Computed values

Task: estimate the r²SCAN result for the (010) surface plane of monoclinic Sb4SeTe5 (Cm) (d_slab = 6.3 Å) (remark: doubtful: it includes the strain energy of another functional's geometry).
Answer: γ_surf 0.33 J/m^2

Q: What does LDA give for the (11-20) surface plane of rhombohedral Bi (d_slab = 11.5 Å) (remark: doubtful: it includes the strain energy of another functional's geometry)?
A: The γ_surf is 0.49 J/m^2.
When Bi (phase not stated) is measured, the mean surface energy is 0.55 J/m² (523 K, approximate value).